DFT results

According to Tersoff (force field), Ge1 Si2 (space group C2/m, no. 12) (uniaxial strain ∥ [100]: +2.4%) (remark: without LO-TO splitting) has a top zone-centre optical mode of 513 cm⁻¹.
According to PBEsol, Ge4 Se3 Te1 (space group R3m, no. 160) (P = 4 GPa) has an average volume per atom of 21.4 Å^3/atom.